Calculated properties

With r2SCAN+D3(BJ), we obtain for trigonal TaW$_{3}$S$_{3}$Se$_{5}$ in P3m1 an a of 3.286 Å and a lattice parameter c of 25.52 Å.